First-principles data

Ta2C in P-3m1, Ga on C's site
functional: r2SCAN
Ga Bader charge: -1.11 e
Ga magnetic moment: 0 μB
defect relaxation volume: 12.6 Å³
nearest Ga–Ta separation: 2.38 angstrom

interstitial Ga in OH-containing a-SiO₂ at one OH group per six Si, charge +1 e, most stable site in each amorphous cell, cell-averaged
functional: r2SCAN
remark: the glass is a bond-switching model
q_Bader(Ga): 1.16 e
N↑ − N↓: 0.0 μB

VN in #187, gallium diffusing interstitially
functional: r2SCAN
Q_Bader(Ga), lowest-energy state: 0.57 e
m_Ga, lowest-energy state: 0 μB
defect-induced volume change upon relaxation, lowest-energy state: 18.0 Å³
shortest Ga-N distance in the lowest-energy state: 1.79 angstrom
shortest Ga-V distance in the lowest-energy state: 2.23 angstrom

NbN in P-6m2, Ga migration by the interstitial mechanism
functional: r2SCAN
Q_Bader(Ga), lowest-energy state: 0.37 e
m_Ga, lowest-energy state: 0 μB
defect-induced volume change upon relaxation, lowest-energy state: 17.5 Å³
shortest Ga-N distance in the lowest-energy state: 1.87 angstrom
shortest Ga-Nb distance in the lowest-energy state: 2.39 angstrom

GaP, (Vac_P–N_P) defect complex, defect charge of +1
functional: r2SCAN
atoms-in-molecules (AIM) charge of one gallium atom 3.8 Å from the defect's center: 0.53 e
atoms-in-molecules (AIM) charge of one gallium atom 3.9 Å from the defect's center: 0.94 e
atoms-in-molecules (AIM) charge of one phosphorus atom 4.9 Å from the defect's center: -0.78 e
average Bader charge of 4 P atoms 5.0 Å from the defect center: -0.81 e
atoms-in-molecules (AIM) charge of one phosphorus atom 5.7 Å from the defect's center: -0.80 e

RhSi in Pnma, Ga migration by the interstitial mechanism, axes b < a < c
functional: r2SCAN
Bader charge on Ga at the saddle point: 0.35 e
transition-state gallium magnetic moment: 0 μB
saddle-point relaxation volume: 19.0 Å³
minimum Ga-Si distance at the transition state: 2.35 angstrom
minimum Ga-Rh distance at the transition state: 2.38 angstrom

GaN, (F_N–Cd_Ga) defect complex, defect charge of +1
functional: r2SCAN
atoms-in-molecules (AIM) charge of one gallium atom 2.6 Å from the defect's center: 1.63 e
average Bader charge of 2 Ga atoms 2.7 Å from the defect center: 1.63 e
average Bader charge of 3 N atoms 2.7 Å from the defect center: -1.57 e
atoms-in-molecules (AIM) charge of one nitrogen atom 3.0 Å from the defect's center: -1.60 e
average Bader charge of 4 N atoms 3.3 Å from the defect center: -1.60 e
average Bader charge of 2 N atoms 3.8 Å from the defect center: -1.61 e

clean (110) surface of GaAs, surface Ga atom (bonded to 3 As, and to N of the adsorbate; 0.2 Å below the adsorbate-free surface's top heavy atom) beside intact adsorbed SiMe2(NMe2)2, areal coverage of 0.74 per square nanometer
functional: r2SCAN on r2SCAN+rVV10 geometries
ground-state Bader charge of Ga: 0.84 e
Bader charge on core-ionised Ga, counting the hole's positive charge: 0.80 e